| formula | space group | system | theory | remark | germanium-73 quadrupole coupling constant (QCC) [MHz] | η_EFG | Voronoi atomic spin population ρ [electrons] |
|---|---|---|---|---|---|---|---|
| alpha-quartz GeO2 | P3121 | P_Ge-Y_Ge associate, charge +1, spin 1/2, about C1 symmetry, nucleus: Ge with 4 O at 1.74 Å, 3.68 Å from the atom with the most spin | HSE | a lower, rearranged state exists | 11.5 | 0.82 | 0.000 |